Simulation summary

We ran ωB97M-V/C-PCM//B3LYP-D4 on the aqueous cleavage of the Si-O bond of Si(OH)F2-OSiH3 (a cluster model of SiO2) by water (helped by NH3) (3 further explicit waters, etchant at 1 mol/L, an alternative to the lowest path found, associative path) (remark: this method missed its lab check) and found that its Gibbs free energy of activation ΔG‡ at 25 °C for the greatest climb from the reactants or any previously reached minimum is 65.9 kJ/mol.
We ran PBE0-D3(BJ) on gaseous Mn(tfac)2 (tfac: trifluoroacetylacetonato) and found that its energy of the quartet relative to the sextet is 82.3 kJ/mol.
When an iron substitutional on aluminum in corundum (Al₂O₃) (charge +1, spin 1, about C1 symmetry, nucleus: O with 3 Al at 1.88 to 2.02 Å and 1 Fe at 1.90 Å, 1.9 Å from the atom with the most spin) is calculated with r2SCAN on HSE06 geometries, the ¹⁷O C_Q is -4.14 MHz and the atomic spin population (Voronoi partitioning) is 0.007 electrons.
We ran rev-vdW-DF2 on Al(C₂H₅)₃ on Al/Ni-terminated NiAl(110) with preadsorbed Cp (3.0 nm⁻²) (1.64 nm² cell) and found that its q_Bader(ads) is -0.02 e, its adsorption-induced work function shift Δφ is 0.52 eV and its highest adsorbate normal-mode frequency (harmonic approximation) is 2983 1/cm.
We ran DFT (r2SCAN) on migration of the aluminum vacancy along the Σ3 (112)/[11̄0] symmetrical tilt boundary in IrAl with the CsCl structure (remark: not checked against measurements) and found that its segregation energy of the defect from the IrAl lattice interior (negative = trapped at the boundary) is 0.37 eV.
When a Zn atom (with a share of the trapped electrons; neighbours O at 1.85, 1.89 and 2.04 Å; nearest metal Zn at 2.61 Å; 1.92 Å from the defect) at an O vacancy (charge 0; the missing O was bonded to 1 In and 3 Zn; nearest metals Zn at 1.7 Å, In at 1.9 Å, Zn at 1.9 Å, Zn at 2.2 Å and Zn at 3.0 Å) in a-In-Zn-O (cation ratio In:Zn = 1:3) is calculated with r2SCAN ΔSCF (remark: not checked against measurements; a learned potential made the glass; it may ionize in a larger cell), the Zn 2p core-level binding energy shift relative to the Zn average in the defect-free film is -0.17 eV.
We ran HSE06 (relaxed in HSE06) on a single O₂ molecule in an interstitial position in amorphous InGaZnO₄ (at a site beside a void where it rests at charge 0 as a triplet O2 molecule, with O bonded to In at 2.62 Å, and O bonded to no metal, Fermi level at the conduction band minimum, against O2 gas) (remark: a learned potential made the glass; not checked against measurements, and a related check on crystals missed; without dispersion; one site in one model) and found that its defect formation energy E^f[X^q] for q = 0 is 0.77 eV and its defect formation energy E^f[X^q] for q = -1 is 0.10 eV.
When the splitting of gaseous SeS⁻ into a neutral selenium atom and a singly charged sulfur anion is calculated with ωB97M-V//ωB97X-D3(BJ) (remark: not checked against measurements), the E_diss at 0 K is 3.47 eV.
We ran B2GP-PLYP-D3(BJ)//ωB97X-D3(BJ) on the gas-phase dissociative ionization e⁻ + PbF → Pb⁺ + F + 2 e⁻ (remark: not checked against measurements) and found that its minimum energy thermochemically required for the reaction at 0 K is 11.05 eV.
We ran r2SCAN ΔSCF on an O atom (neighbours Zn at 1.92 Å (which has 4 O), Zn at 1.99 Å (3 O), Zn at 1.99 Å (5 O), Zn at 2.04 Å (4 O); 2.59 Å from the defect) at interstitial H (charge -1; as H on metal; nearest metals Zn at 1.7 Å, Zn at 1.7 Å, Zn at 2.6 Å, Ga at 2.6 Å and Zn at 3.4 Å) in a-Ga-Zn-O (cation ratio Ga:Zn = 1:2) (remark: not checked against measurements; a learned potential made the glass; usually not the lowest form at this charge; without the cell's charged background, about 0.2 eV higher per unit of positive charge) and found that its O 1s core-level binding energy shift relative to the O average in the defect-free film is -0.69 eV.
When polar orthorhombic (Pca21) Hf0.5Zr0.5O2 with Si on 6.25% of the cation sites and uncompensated vacancies on 1.56% of the O sites (stress-free, one quasi-random Hf15Zr15Si2O63 cell) is calculated with r2SCAN+rVV10, the calculated density is 7.944 g/cm³ and the effective IR-active phonon frequency is 287 1/cm.
We ran rev-vdW-DF2//r2SCAN+rVV10 on (3-dimethylaminopropyl)dimethylindium adsorbed on fluorinated bixbyite In2O3(111), with 10.1 F per nm² (coverage 0.56 per nm², intact) (remark: not checked against measurements; partly dissociated, with a bond stretched by over 18%; one of several forms of this termination; a bond of the surface opens) and found that its adsorption energy E_ads (negative = exothermic) is -2.17 eV.
When the aqueous cleavage of the Hf-N bond of Hf(OH)3-NH2 (a cluster model of the oxidised surface of a nitride of Hf) by HF (3 further explicit waters, etchant at 1 mol/L, a path on which the metal first binds the new group) is calculated with PBE0-D3(BJ)/SMD//B3LYP-D4 (remark: this method missed its lab check; the metal has fewer neighbors than in many solids, so may react far more easily than its film; the metal may hold too few waters; ωB97M-V's barriers on metals are below measured ones), the Gibbs free energy of activation ΔG‡ at 25 °C for the greatest climb from the reactants or any previously reached minimum is 54.6 kJ/mol and the lg(k/s⁻¹) per bond from Eyring theory at 25 °C and c(etchant) = 1 mol/L is 3.2.
We ran DD-r2SCAN on an interstitial boron atom in zincblende Si₀.₅Ge₀.₅ (an ordered alloy, net spin 0 μB at charge +1 and 1 μB at charge 0, in a metastable form at charge +1) (remark: one charge is never the lowest (negative U); such values missed their lab check) and found that its emission linewidth at 0 K for hole capture by the 0 charge state is 0.14 eV.
When a Ga dangling bond back-bonded to three N atoms near the interface of SiO₂ on the polar faces of GaN (0.7 Å into the GaN from interface 1, the Ga face, (0001), of GaN against SiO2, total charge 0, reaction: Ga• + H2 → Ga-H + H) is calculated with hybrid DFT (HSE06) (remark: one path at one site in one model; the released atom ends up bonded, not free; an end point may not be fully relaxed; not checked against measurements), the forward reaction barrier is 0.93 eV, the reverse energy barrier is 0.26 eV and the total-energy change from initial to final state is 0.67 eV.
When Ti(CH3NCH2) adsorbed on Si/Ti-terminated Ti5Si3(0001) is calculated with rev-vdW-DF2, the shortest adsorbate-to-substrate Ti–Si bond distance is 2.52 Å, the shortest Ti(adsorbate)–Ti(surface) bond length is 2.58 Å, the shortest adsorbate-to-substrate C–Ti bond distance is 2.28 Å, the shortest adsorbate-to-substrate H–Ti bond distance is 2.13 Å, the shortest adsorbate-to-substrate N–Ti bond distance is 2.12 Å and the length of the longest C-H bond within the adsorbed species is 1.13 Å.
When the reaction Mo(cht)(CO)3 → Mo(cht)(CO)2* + CO* (Mo(cht)(CO)3 = tricarbonyl(cycloheptatriene)molybdenum) on clean Ru(0001) surface (1.01 nm² cell) is calculated with RPBE//r2SCAN+rVV10 (remark: r2SCAN+rVV10 missed its lab check on barriers; a higher saddle may lie on the way; a lower path may exist), the ΔE_TS (vs. separated reactants) is -0.85 eV.
We ran ωB97X-D3(BJ) on gaseous SiMeCl2 (name: dichloro(methyl)silicon) and found that its net atomic charge of silicon in the Hirshfeld scheme is 0.29 e, its charge on the methyl ligand from Hirshfeld population analysis is -0.04 e, its Hirshfeld partial charge on each chlorine atom is -0.12 e, its Hirshfeld spin on Si is 0.69, its sum of Hirshfeld atomic spin populations over the methyl ligand is 0.11 and its Hirshfeld atomic spin population of each Cl is 0.10.
We ran DFT (r2SCAN) on an interstitial hydrogen atom in c-Si (in its lowest form at each charge) and found that its relaxation volume in charge state +1 with the Fermi level at the valence band maximum is 9.3 Å3, its relaxation volume in charge state +1 with the Fermi level at the conduction band minimum is 6.5 Å3, its gradient of formation energy against tensile biaxial strain, (001) plane, charge +1, p-type limit (E_F at VBM) is -71 meV/%, its strain derivative of the defect formation energy for uniaxial stress along [110] (tensile strain positive), charge state +1, E_F at the VBM, minimum over defect orientations is -50 meV/% and its max. dE_f/dε over orientations (uniaxial stress ∥ [110], tensile ε > 0, q = +1, E_F = E_VBM) is -17 meV/%.
We ran transition-state theory on rev-vdW-DF2//r2SCAN+rVV10 (no better than guessing on published processes) on the initial uptake of Mo(C6H6)2 after the inhibitor aniline (100 Pa; a full layer wherever it stays) on adsorbate-free TiN(100) paired with non-crystalline Al₂O₃ bearing 7.2 OH per square nanometre (precursor at 10 Pa) (remark: this method missed its lab check on sticking probabilities; first steps on ideal surfaces, not a film's selectivity; one patch of a glass that a learned potential made; the slab has a lower form; this approach missed its lab check on selectivity; uptake on TiN(100) is rough) and found that its log₁₀(r(TiN(100))/r(Al₂O₃)), T = 150 °C is -32.9, its log₁₀(r(TiN(100))/r(Al₂O₃)), T = 250 °C is -26.8 and its log₁₀(r(TiN(100))/r(Al₂O₃)), T = 350 °C is -22.7.
We ran PBEsol with a finer k-mesh on r2SCAN+rVV10 geometries on a polar Pca2_1 Hf₀.₅Zr₀.₅O₂(001) slab between the (110) faces of two tungsten electrodes shorted together (8 cation planes thick, ordered alloy, bcc W strained to fit the film, abrupt single-domain model, polarization counted from cubic fluorite, with Y in place of all the outermost cations and 1/2 O removed for each outermost cation at its top interface, at the top electrode) (remark: the same calculation in r2SCAN+rVV10 missed its lab check; includes any change in the interface's bonding) and found that its n-type Schottky barrier for P away from the electrode relative to P toward it is 1.43 eV.
When H₂(ad) → 2 H(ad) on Ir(111) (EtCp precoverage: 2.5 nm⁻²) (1.61 nm² cell) is calculated with RPBE//rev-vdW-DF2 (remark: it may split as it lands; the saddle is mainly another motion than the bond's breaking), the activation barrier relative to the adsorbed reactant is 0.71 eV.
When an arsenic monovacancy in zincblende GaAs (net spin 0 μB at charge +3 and 1 μB at charge +2) is calculated with hybrid DFT (HSE06) (remark: one charge is never the lowest (negative U); such barriers missed their lab check, and real ones can be far lower), the classical barrier to hole trapping by the defect in charge state +2, from configuration-coordinate curves is 0.02 eV and the Marcus activation energy for hole capture by the defect in charge state +2 is 0.02 eV.
We ran r2SCAN on HSE06 geometries on an interstitial carbon atom in monoclinic ZrO₂ (charge +1, spin 1/2, about C1 symmetry, nucleus: O with 1 C at 1.40 Å and 3 Zr at 2.19 to 2.41 Å, 1.4 Å from the atom with the most spin) (remark: this charge is never the stable one; in a test radical the isotropic part was over 25% off the all-electron value) and found that its a_iso(¹⁷O) is -26.8 MHz and its axial component of the ¹⁷O hyperfine tensor, (A∥ − A_iso)/2 is -15.0 MHz.